Calculated properties

Formula, Case, Functional, Remark, NQCC C_Q for ¹⁷O [MHz]
"InGaZnO4 (amorphous, low density, 5.24 g/cm³)", "O atom (bonded to 1 In and 2 Ga at 1.84 to 2.14 Å), undefected host, quenched structure no. 7", r²SCAN with semicore states, such values missed their lab check; a learned potential made the glass, 5.23